Simulation summary

C12H8Br2O4S2 (C2/c)
functional: r2SCAN+rVV10
cell volume per atom: 11.8 Å³ per atom

orthorhombic La$_3$RhSn$_2$ (Pnma)
functional: r2SCAN
cell volume per atom: 30.1 Å³ per atom